* AuNb3 (No. 223), +3% biaxial strain in the (111) plane, other dimensions held: PET-OMat-S (machine-learned potential) (remark: without LO-TO splitting) highest-frequency Γ mode without LO–TO splitting 219 cm-1